When C$_{2}$H$_{4}$(ads) on Ni$_{2}$Al$_{3}$(10$\bar{1}$1) with Al termination is calculated with r2SCAN+rVV10//rev-vdW-DF2 (remark: the same calculation in rev-vdW-DF2 missed its lab check), the adsorption energy (negative if bound) is -1.77 eV and the formation energy (against CH4(g) and H2(g)) is 0.85 eV.
We ran optB88-vdW//rev-vdW-DF2 on Si$_{3}$H$_{8}$* → SiH$_{3}$SiHSiH$_{3}$* + H* on Cl-precovered Co/Si-terminated CoSi(100) (8.5 Cl/nm²) (in-plane cell area 1.17 nm²) (remark: the same calculation in rev-vdW-DF2 missed its lab check on clean surfaces' barriers; the surface itself rearranges; the layer rearranges into a higher form than its reference, and a lower one may exist; the barrier may be too low, as DFT didn't follow the whole path) and found that its reverse activation barrier from the separately adsorbed products is 0.86 eV and its energy of the transition state relative to the gas-phase reactant is 1.20 eV.